Simulation summary

formula, space group, method, remark, result
PoGa₂S₄, "I4/m, #87", r2SCAN, -, conduction-band effective mass 0.39 m0
Ga₄Al₂PAs₅, "Pmm2, #25", PBEsol, doubtful, direction-averaged optical dielectric constant 11.69; orientationally averaged refractive index in the long-wavelength limit 3.419